Crystal, Symmetry, System, Functional, Direction-averaged surface stress (tensile positive) [N/m]
orthorhombic phosphorus heptabromide(110), Pnma, "terminated by Br over a half layer of Br, Br, P, a half layer of Br, 2 Br and Br", r2SCAN+rVV10, 0.2
monoclinic SrLaO(001), C2/m, "terminated by LaO over Sr, Sr, LaO and LaO", r2SCAN+rVV10, 0.1
monoclinic Ni4Ge3Si(100), P21/m, terminated by a half layer of Ni over Ni, r²SCAN, 2.3
orthorhombic Ag2SnSiTe4(110), Fmm2, terminated by Te over Te and Ag2SnSi, r2SCAN+rVV10, 0.3